First-principles data

Q: What does r2SCAN+rVV10 give for a free-standing AlN (100) thin film of 6 cation layers (body-centred tetragonal, P42/mnm) (orientation referred to a 5.3 Å × 5.3 Å × 3.1 Å cell, 2×1 periodic cell, after adsorption of 2 HF per 33 Å² on each face) (remark: not checked against measurements)?
A: The average bond length d of surface F atoms with 1 cation neighbor is 1.66 angstrom, the ⟨q_Bader⟩ for surface F coordinated by 1 cation is -0.86 e, the avg. bond length of surface N (CN = 4) is 1.88 angstrom, the average Bader charge of surface N_4c is -2.40 e, the mean cation–NH bond distance for 3-fold coordinated NH at the surface is 1.90 angstrom and the average q_Bader of surface NH bound to 3 cations is -1.60 e.